First-principles data

r2SCAN+rVV10 run on hydroxylated (101) face of α-cristobalite SiO2 with 4.9 OH nm⁻² present as single silanols, band of the O-H stretch of hydrogen-bonded OH bonded to Si (the lower in wavenumber of 2 such; one mode per cell) at the reacting site after the step O-HfCl3* + glycol → O-HfCl2(OCH2CH2OH)* + HCl (earlier: HfCl4 binds at O-H and loses Cl as HCl), cell area 1.6 nm² (remark: not checked against measurements; the product may have lower forms) finished: IR intensity per cell with the field normal to the surface = 260 km/mol
GGA-PBEsol run on otherwise H-covered Si(110), band of the antisymmetric B-Cl stretch of Cl bonded to B (one mode per cell) at the reacting site after the step BCl3(g) → BCl2* + Cl* (at two bonded surface atoms (bare Si and bare Si)), 1.3 nm² cell (remark: not checked against measurements; the product may have lower forms) finished: IR intensity per cell with the field normal to the surface = 0.5 km/mol
rev-vdW-DF2 run on pristine Ir(111), band of the rock of CH3 bonded to Pt (mixed with the bend of CH bonded to two C and Pt; 5 modes per cell) at the reacting site after the step Pt(MeCp)Me3 → Pt(MeCp)Me2* + Me*, cell area 1.0 nm² (remark: not checked against measurements; other bonds also changed, which the equation doesn't show; the product may have lower forms) finished: IR intensity per cell with the field normal to the surface = 12 km/mol
r2SCAN+rVV10 run on (0001) surface of β-Si3N4 bearing 6.0 NH2 and 6.0 NH per square nanometer, band of the antisymmetric Si-N stretch of NH2 bonded to two Si (mixed with the bend of NH bonded to two Si; 2 modes per cell) at the reacting site after the step N-MoF5* + NH3 → N-MoF4(NH2)* + HF (earlier: MoF6 binds at N-H and loses F as HF; one surface proton had also moved), cell area 1.5 nm² (remark: not checked against measurements; the product may have lower forms; less sure, as it couples to atoms that were held) finished: IR intensity per cell with the field normal to the surface = 12 km/mol
GGA-PBEsol run on amorphous InGaZnO4 with 6.9 OH per nm², band of the bend of OH bonded to Ga and In (the higher in wavenumber of 2 such; one mode per cell) at the reacting site after the step O-GaMe2* + H2O → O-GaMe(OH)* + CH4 (earlier: GaMe3 binds at O-H and loses Me as CH4), 1.2 nm² cell (remark: not checked against measurements; one small patch, and a learned potential made the glass; the product may have lower forms; rough, from few k-points) finished: I_IR per cell (in-plane, x + y) = 150 km/mol
r2SCAN+rVV10 run on pristine Mo(110), band of the wag of H bonded to Mo and Si (the lower in wavenumber of 2 such; one mode per cell) at the reacting site before the step SiH2Cl* → SiH2* + Cl* (earlier: SiH2Cl2 dissociates at its bond to Cl), cell area 1.1 nm² (remark: not checked against measurements) finished: IR intensity per cell with the field normal to the surface = 0.0 km/mol
GGA-PBEsol run on otherwise hydrogen-terminated Ge(110) surface, band of the Ge-H stretch of GeH bonded to three Ge (2 modes per cell) beside the reacting site before the step B2H6(g) → BH3* + BH3(g) (at two bonded surface atoms (bare Ge and bare Ge)), cell area 1.4 nm² (remark: not checked against measurements) finished: IR intensity per cell with the field normal to the surface = 26 km/mol
r2SCAN+rVV10 run on pristine Al(111), band of the symmetric C-H stretch of CH2 bonded to C and Ru (2 modes per cell) at the reacting site after the step Ru(dmbd)(CO)3 → Ru(dmbd)(CO)2* + CO* (dmbd = 2,3-dimethylbutadiene), cell area 1.1 nm² (remark: not checked against measurements; the product may have lower forms) finished: IR intensity per cell with the field normal to the surface = 6.3 km/mol
r2SCAN+rVV10 run on (-111) facet of monoclinic HfO2 hydroxylated to 2.3 terminal and 2.3 bridging OH sites per nm², band of the bend of CH bonded to two C and Ru (mixed with the C-C stretch of CH bonded to two C and Ru; the 4th highest in wavenumber of 6 such; 2 modes per cell) at the reacting site after the step O-H* + RuCp2 → O-Ru(C5H5)* + CpH, cell area 1.3 nm² (remark: not checked against measurements; the product may have lower forms) finished: IR intensity per cell with the field normal to the surface = 0.9 km/mol
GGA-PBEsol run on (OH + H)/GaN(10-10) at full coverage (one OH atop each surface Ga, one H atop each surface N), band of the symmetric Ga-N stretch of NH bonded to three Ga (7 modes per cell), cell area 1.0 nm² (remark: not checked against measurements; less sure, as it couples to atoms that were held) finished: IR intensity per cell with the field normal to the surface = 29 km/mol
GGA-PBEsol run on hydroxylated α-Al2O3(0001), with 15.3 bridging OH per nm², band of the Hf-O stretch of OH bonded to Hf (mixed with the motion of the slab's own bonds; 3 modes per cell) at the reacting site before the step O-H* + O-Hf(OH)3* → (O)2Hf(OH)2* + H2O (earlier: HfCl4 binds at O-H and loses Cl as HCl, then H2O replaces the grafted group's Cl with OH, releasing HCl (three times)), 1.4 nm² cell (remark: not checked against measurements; less sure, as it couples to atoms that were held) finished: IR intensity per cell with the field normal to the surface = 23 km/mol
GGA-PBEsol run on pristine Rh(111), band of the N-N stretch of NH2 bonded to N and Rh (mixed with the wag of NH2 bonded to N and Rh; one mode per cell) at the reacting site after the step N2H4 → NHNH2* + H* (N2H4 dissociates at a bond to H), cell area 1.0 nm² (remark: not checked against measurements; the product may have lower forms) finished: IR intensity per cell with the field normal to the surface = 8.1 km/mol